DFT results

Q: What does HSE06 on r²SCAN geometries give for the recoil ejection of HfF from the surface of fluorinated monoclinic HfO2(001), with 7.6 bridging F per nm², then modified (added HF: 0.9 per nm²) (kick away from the surface along its normal, on HfF as a whole, 4 Hf-O and 2 Hf-F anchoring bonds, Hf 1.74 Å below the topmost atom, 1.06 nm² cell, 0 K) (remark: not checked against measurements)?
A: The single-point removal energy of neutral HfF with no geometry optimization is 20.85 eV.